Formula  Case  Theory  Remark  Result
amorphous HfO<sub>2</sub> film surface with an areal OH density of 6.7/nm²  reaction [C2H5O]* + Hf(MeCp)2Me(OMe) → Me* + [C2H5O]Hf(MeCp)2(OMe) (Hf(MeCp)2Me(OMe) = methoxo(methyl)bis(methylcyclopentadienyl)hafnium) at a full inhibitor layer of ethanol (bound by EtOH + OH* → C2H5O* + H2O; 5.9 per nm²), less one molecule per cell,, supercell area of 1.19 nm²  rev-vdW-DF2//r²SCAN+rVV10  not checked against measurements; one patch of a glass that a learned potential made  ΔE, separated reactants → adsorbed products -0.52 eV; reaction energy between isolated reactants and isolated products 0.34 eV
SiO<sub>2</sub> (amorphous, 4.1 surface F per nm²)  reaction MoOCl4 → MoOCl4* (with its Mo=O added across a bond of the surface's Si, which opens), supercell area of 1.45 nm²  optB88-vdW//r²SCAN+rVV10  not checked against measurements; one patch of a glass that a learned potential made; the slab has a lower form  ΔE, separated reactants → adsorbed products -0.17 eV